Calculated properties

r2SCAN predicts that Zr2Co3Cu in P6_3/mmc, #194 has a net magnetization of 0.6 μB/atom.
r2SCAN predicts that Ag2GaAl2 in R-3m has an unscreened Drude plasma frequency ħω_p of 7.48 eV, a smallest principal value of unscreened ħω_p of 6.23 eV, a lowest-energy plasmon of 11.98 eV, a plasmonic figure of merit −ε′/ε″ at 633 nm of 0.97, a solar energy absorption of an opaque layer of 19 % and a visible light transmittance of a 10 nm film of 11 %.